Calculated properties

KAl₂O₂N (space group Amm2, #38)
functional: r2SCAN+rVV10
magnetization M: 0.0 μB per atom

AgCd₃Te₄ (space group I-42m, #121)
functional: r2SCAN+rVV10
magnetization M: 0.0 μB per atom